β2-Na₂ThF₆ by DFT-HSE06 -> calculated E<sub>g</sub> 9.06 eV
Na2HgS2 in C2/m by DFT-HSE06 -> calculated E<sub>g</sub> 3.28 eV